Computed values

crystal & space group & system & theory & electron work function [eV] \\
\hline
CoSnTi4(101) slab & P4/mcc, #124 & thickness t = 4.0 Å & hybrid DFT (HSE06) & 4.13 \\